Simulation summary

An I atom (bonded to Hf; one of 4 alike) of intact adsorbed HfI4 on 4H-SiC(0001), with one OH on each top Si atom (coverage 1.02 per nm²) was studied in r2SCAN on r2SCAN+rVV10 geometries (remark: an idealized termination), where its ground-state QTAIM charge of I equals -0.52 e, its q$_{Bader}$(I) with the core hole (hole charge included) equals 0.11 e, its adsorbate Bader electron gain in the core-hole state (overstates charge transfer) equals 0.16 and its full span of initial-state I 3d5/2 XPS shifts within the set of like atoms (highest − lowest) equals 0.10 eV.
An I atom (in HfI3; bonded to Hf) of reacted HfI4 (split into HfI3 (on Ir and O) and I (on Ir)) on Ir(111), with a quarter layer of O in fcc hollows (2×2) (coverage 0.98 per nm²) was studied in r2SCAN on r2SCAN+rVV10 geometries (remark: other products may be lower; a charge-transfer final state, so the main line may lie higher), where its q$_{Bader}$(I) with the core hole (hole charge included) equals 0.05 e and its adsorbate Bader electron gain in the core-hole state (overstates charge transfer) equals 0.76.
An I atom (bonded to Ti; accepting 2 H bonds from O; one of 4 alike) of intact adsorbed TiI4 on surface-hydroxylated (0001) α-Al$_2$O$_3$ (areal density of bridging OH = 15.3 nm⁻²) (coverage 0.73 per nm²) was studied in r2SCAN on r2SCAN+rVV10 geometries, where its ground-state QTAIM charge of I equals -0.49 e, its q$_{Bader}$(I) with the core hole (hole charge included) equals 0.07 e, its adsorbate Bader electron gain in the core-hole state (overstates charge transfer) equals 0.20 and its full span of initial-state I 3d5/2 XPS shifts within the set of like atoms (highest − lowest) equals 0.14 eV.
Within r2SCAN on r2SCAN+rVV10 geometries, an I atom (bonded to 3 Cu of the surface) of adsorbed atomic I on adsorbate-free Cu(111) (coverage 1.14 per nm²) is found to have a ground-state QTAIM charge of I of -0.30 e, a q$_{Bader}$(I) with the core hole (hole charge included) of 0.05 e and an adsorbate Bader electron gain in the core-hole state (overstates charge transfer) of 0.65.
An I atom (bonded to Si; accepting 2 H bonds from O) of intact adsorbed SiH2I2 on amorphous InGaZnO$_4$ with a surface OH density of 6.9 nm⁻² (coverage 0.86 per nm²) was studied in r2SCAN on r2SCAN+rVV10 geometries (remark: one small patch, and a learned potential made the glass; the surface is metastable, as it has a lower form; at best metastable, as a reacted form is lower), where its ground-state QTAIM charge of I equals -0.59 e, its q$_{Bader}$(I) with the core hole (hole charge included) equals 0.09 e and its adsorbate Bader electron gain in the core-hole state (overstates charge transfer) equals 0.15.
Within r2SCAN on r2SCAN+rVV10 geometries, an I atom (in a molecule with no bond to the surface; bonded to C; accepting 2 H bonds from O) of intact adsorbed EtI on amorphous SiO$_2$ with a surface OH density of 4.1 nm⁻² (coverage 0.69 per nm²) (remark: one small patch, and a learned potential made the glass; the surface is metastable, as it has a lower form) is found to have a ground-state QTAIM charge of I of -0.08 e, a q$_{Bader}$(I) with the core hole (hole charge included) of 0.44 e and an adsorbate Bader electron gain in the core-hole state (overstates charge transfer) of 0.10.
Within r2SCAN on r2SCAN+rVV10 geometries, an I atom (bonded to Ti) of intact adsorbed TiI4 on (2×2)-O_hcp/Ru(0001) at θ_O = 0.25 (coverage 0.99 per nm²) (remark: partly dissociated, with a bond stretched by over 18%; at best metastable, as a reacted form is lower; a bond of the surface opens) is found to have a ground-state QTAIM charge of I of -0.50 e, a q$_{Bader}$(I) with the core hole (hole charge included) of 0.02 e and an adsorbate Bader electron gain in the core-hole state (overstates charge transfer) of 0.85.
Iodine interstitial migration in copper dialuminide in I4/mcm, tetragonal (on the way I takes a site of Al and pushes that atom out, at the highest saddle for diffusion along [001], I next to 7 Al and 4 Cu, host Al displaced off the lattice sites) was studied in r2SCAN meta-GGA, where its net Bader charge of iodine equals -0.97 e and its Bader atomic volume of iodine equals 28.1 Å^3.
Within r2SCAN meta-GGA, I solute atom at an O lattice site near the I2 SF on (0001) of zinc(II) oxide in P6$_3$mc, hexagonal (charge +1) is found to have a Bader charge of I at the site nearest the fault plane of -0.39 e, a d$_{NN}$(I), site closest to fault plane of 2.566 angstrom, a QTAIM charge of I at a site remote from the fault of -0.40 e and a d$_{NN}$(I) far from the fault of 2.573 angstrom.
An I atom (bonded to Hf, and to 2 Ru of the surface; one of 2 alike) of intact adsorbed HfI4 on bare RuAl(110) (coverage 1.00 per nm²) was studied in r2SCAN on r2SCAN+rVV10 geometries (remark: partly dissociated, with a bond stretched by over 18%), where its ground-state QTAIM charge of I equals -0.43 e, its q$_{Bader}$(I) with the core hole (hole charge included) equals -0.04 e and its adsorbate Bader electron gain in the core-hole state (overstates charge transfer) equals 0.76.
An I atom (bonded to 3 W of the surface) of reacted EtI (split into C2H5 (on W) and I (on W)) on adsorbate-free W(110) (coverage 0.88 per nm²) was studied in r2SCAN on r2SCAN+rVV10 geometries (remark: other products may be lower), where its ground-state QTAIM charge of I equals -0.43 e, its q$_{Bader}$(I) with the core hole (hole charge included) equals -0.09 e and its adsorbate Bader electron gain in the core-hole state (overstates charge transfer) equals 0.67.
An I atom (bonded to Si of the surface) of reacted HfI4 (split into ClHfI3 (with Cl from the slab, with no bond to the surface) and I (on Si)) on Si(100)-(2×1), with one Cl on each dimer atom (coverage 0.85 per nm²) was studied in r2SCAN on r2SCAN+rVV10 geometries (remark: other products may be lower), where its ground-state QTAIM charge of I equals -0.47 e, its q$_{Bader}$(I) with the core hole (hole charge included) equals 0.10 e and its adsorbate Bader electron gain in the core-hole state (overstates charge transfer) equals 0.36.
An I atom (bonded to Hf) of intact adsorbed HfI4 on (110) surface of molybdenum with a 2×1 superstructure of oxygen in threefold hollows at half-monolayer coverage (coverage 0.89 per nm²) was studied in r2SCAN on r2SCAN+rVV10 geometries, where its ground-state QTAIM charge of I equals -0.56 e.